- rhombohedral aluminium carbide: DFT (PBE) electron band mass 0.35 m0
- LaY3O6 (Cm): DFT (PBEsol) a 13.30 Å, b 3.673 Å, c 6.495 Å, ρ_calc 5.977 g/cm3, average nearest-neighbour interatomic distance 2.252 Å, conventional unit cell angle β 118.5 degrees
- Ge5S2Se3 (No. 71), under an applied pressure of 0.5 GPa: DFT (PBEsol) theoretical band gap 0.00 eV
- SnZnS2 (No. 160): GLLB-SC theoretical direct band gap 2.034 eV
- InAl2P2As (P3m1), +2.25% shear strain between [1-100] and [11-20]: DFT (PBE) hole conductivity effective mass (directional harmonic mean) 0.217 m0, strain energy per atom 1.525 meV/atom, shear stress σs 0.927 GPa
- bismuth(III) telluride (Bi2Te3), 2D sheet: DFT-LDA mean 2D Young's modulus 54.33 N/m
- wurtzite manganese monoxide, magnetic moments reversed on every other (0001) plane: DFT (PBEsol) maximum local spin moment 4.159 Bohr magnetons, energy difference ΔE with respect to the ferromagnetically initialised state -263.0 meV per Mn atom; vs experiment: MnO (rock-salt, Fm-3m): ordered moment 4.7 μB (for Mn)
- NaNi2 (Fd-3m): PET-OMat-S (machine-learned potential) frequency of the lowest Γ-point optical mode (negative values denote imaginary frequencies) 136.5 1/cm
- InGa3Se2S2 (No. 156), biaxially strained by +2.4% in the (10-10) plane: PBE+D3(BJ) volume 25.1 Å3/atom
- ZrTi2O6 (No. 5), biaxially strained by -0.75% in the (100) plane: DFT (PBEsol) distance from Zr to its farthest first-shell neighbor 1.957 Å
- Heusler Rh2CuSn, biaxially strained by +1.2% in the (001) plane: DFT (PBEsol) (remark: without LO-TO splitting) ω_max(Γ) 210 1/cm
- AlB3N4 (Imm2), at 1 GPa: PBE+D3(BJ) (remark: doubtful) electron band mass 0.89 m0
- titanium orthosilicate (TiSiO4) (No. 216), lattice parameters set to SnSiO4 values: DFT (PBEsol) incompressibility 81 GPa
- L12 Fe3Pt (Pm-3m), at 12 GPa: MEAM (force field) (remark: without LO-TO splitting) ω_max(Γ) 263 1/cm
- Nb3ZrN4 (No. 221): revPBE (remark: doubtful) density of states N(E) averaged over approximately EF ± 0.2 eV 0.486 states/eV per atom
- nickel (Ni): CHGNet 0.3.0 (machine-learned potential) E − E_bcc -76.98 meV/atom